DFT results

Ba3Sr2Ge2N6(100) slab [C2/c] by r2SCAN → surface energy σ 0.68 J/m²
Cu2Ta4O11 [C2/c], (11-1) surface by r2SCAN+U → surface energy σ 1.14 J/m²
(NO)(B2F7) [P1], (110) surface by r2SCAN+rVV10 (remark: perhaps lowered by a distortion) → surface energy σ 0.17 J/m²
NiCuAl2(331) slab [Fm-3m], spin-unpolarized by r2SCAN → surface energy σ 1.65 J/m²
ScIn4S7(001) slab [C2/m] by r2SCAN+rVV10 → surface energy σ 0.43 J/m²
K4HgGa12Sb4P6(321) slab [I-43m] by r2SCAN (remark: perhaps lowered by a distortion) → surface energy σ 0.65 J/m²
LaPdBi(100) slab [F-43m] by r2SCAN (remark: may be polar) → surface energy σ 0.85 J/m²
Y3AlPo6(110) slab [Cmc21] by r2SCAN → surface energy σ 0.32 J/m²